Simulation summary

| Compound | System | Theory | Binding energy of the complex (energy released on pairing) for Nb$_\text{Hf}^{+}$ + Sc$_\text{Hf}^{0}$ -> (Nb$_\text{Hf}$-Sc$_\text{Hf}$)$^{+}$ [eV] | Binding energy of the complex (energy released on pairing) for Nb$_\text{Hf}^{+}$ + Sc$_\text{Hf}^{-}$ -> (Nb$_\text{Hf}$-Sc$_\text{Hf}$)$^{0}$ [eV] | Binding energy of the complex (energy released on pairing) for Nb$_\text{Hf}^{0}$ + Sc$_\text{Hf}^{-}$ -> (Nb$_\text{Hf}$-Sc$_\text{Hf}$)$^{-}$ [eV] | Binding energy of the complex (energy released on pairing) for Nb$_\text{Hf}^{-}$ + Sc$_\text{Hf}^{-}$ -> (Nb$_\text{Hf}$-Sc$_\text{Hf}$)$^{2-}$ [eV] |
|---|---|---|---|---|---|---|
| monoclinic HfO$_{2}$ | Sc–Nb complex (Sc$_\text{Hf}$–Nb$_\text{Hf}$) | HSE06 | 0.10 | 0.30 | 0.05 | -0.17 |